Simulation summary

We ran r2SCAN with HSE06 band edges on As-site Te (Te_As) in icosahedral boron arsenide (B6As) (remark: further charges may be stable) and found that its N_unpaired (q = +1) is 0.00 and its N_unpaired (q = 0) is 1.

We ran r2SCAN with HSE06 band edges on S vacancy in BaCuScS3 (Cmcm) (site 8f at 0 0.37 0.55) (remark: further charges may be stable) and found that its zero-phonon line energy E_ZPL for capture of a hole by the defect with charge +1 is 1.13 eV, its dFC (hole capture, initial charge state +1) is 0.61 eV, its average phonon energy for hole capture in charge state +1 is 23 meV, its lower-bound estimate of the Huang–Rhys parameter S for hole trapping in charge state +1 is 26.5, its classical nonradiative hole-trapping barrier (defect charge +1 before capture) is 0.11 eV and its peak emission energy Eem for hole capture at charge +1 (if radiative) is 0.53 eV.

We ran r2SCAN on a neutral vacant O site (Va_O) in Ru2Tb2O7 pyrochlore (48f site at (0.41, 0.12, 0.12), O-rich conditions) and found that its formation energy before relaxation is 4.69 eV and its change in total magnetization ΔM (4f moments not counted) is 0.0 Bohr magnetons.

We ran HSE06 on the (112) surface of LiScF4 (I41/a) (ending in F over F and F, from the bulk band edges) and found that its CBM depth below vacuum is 1.88 eV.